Simulation summary

MgRu₃Sb₃ (P-4) | r²SCAN+rVV10 | density: 8.62 g/cm³ | energy above competing phases: 204 meV/atom | cohesive energy: 4.40 eV/atom | states at Fermi level: 0.44 per eV per atom
YAuRu₂O₆ (Aea2) | r2SCAN | density: 7.70 g/cm³ | energy above competing phases: 115 meV/atom | cohesive energy: 5.34 eV/atom | states at Fermi level: 0.16 per eV per atom
NbCuAu3As3 (C2/m) | r²SCAN+rVV10 | density: 11.63 g/cm³ | energy above competing phases: 83 meV/atom | cohesive energy: 4.12 eV/atom | states at Fermi level: 0.26 per eV per atom
VMoCoAgZnSi (P4/nmm) | r2SCAN | density: 8.13 g/cm³ | energy above competing phases: 242 meV/atom | cohesive energy: 4.09 eV/atom | states at Fermi level: 0.63 per eV per atom
AgCuPtS₂ (Pmm2) | r²SCAN+rVV10 | density: 8.17 g/cm³ | energy above competing phases: 29 meV/atom | cohesive energy: 4.21 eV/atom | states at Fermi level: 0.33 per eV per atom
Sn₃MoO₆ (P2₁/c) | r²SCAN+rVV10 | density: 6.20 g/cm³ | energy above competing phases: 25 meV/atom | cohesive energy: 5.14 eV/atom | states at Fermi level: 0.06 per eV per atom
AlN (P6₃/mmc) | r2SCAN | density: 4.05 g/cm³ | energy above competing phases: 341 meV/atom | cohesive energy: 5.48 eV/atom [lab value: AlN (P63mc): cohesive energy 5.76 eV per atom (heats of formation); AlN (hexagonal, P63mc): density 3.26 g/cm³ (theoretical)]
ordered AuGa₁.₅Al₀.₅ (C222₁) | r2SCAN | density: 9.73 g/cm³ | energy above competing phases: 43 meV/atom | cohesive energy: 3.39 eV/atom | states at Fermi level: 0.28 per eV per atom
SiNCl (Pca2₁) | r2SCAN | density: 2.37 g/cm³ | energy above competing phases: -19 meV/atom | cohesive energy: 4.95 eV/atom
ScTi₃Pd₁₂ (Im-3m) | r2SCAN | density: 10.17 g/cm³ | cohesive energy: 4.93 eV/atom | states at Fermi level: 0.106 per eV per atom
BaAu₃GaS₄ (C2/c) | r2SCAN | density: 6.44 g/cm³ | energy above competing phases: 42 meV/atom | cohesive energy: 3.84 eV/atom
Nd₆Fe₂Ga (Immm) | r2SCAN | density: 6.91 g/cm³ | energy above competing phases: 107 meV/atom | states at Fermi level: 0.92 per eV per atom
CuSn₃As₅ (P2₁/m) | r²SCAN+rVV10 | density: 6.59 g/cm³ | energy above competing phases: 41 meV/atom | cohesive energy: 3.36 eV/atom | states at Fermi level: 0.23 per eV per atom
ZrWO₅ (Pnma) | r²SCAN+rVV10 | density: 4.36 g/cm³ | energy above competing phases: 105 meV/atom | cohesive energy: 6.95 eV/atom
MgAl2RuO6 (R-3) | r2SCAN | density: 4.84 g/cm³ | energy above competing phases: 112 meV/atom | cohesive energy: 5.75 eV/atom
YScZrO₅ (P1) | r2SCAN | density: 5.03 g/cm³ | energy above competing phases: 22 meV/atom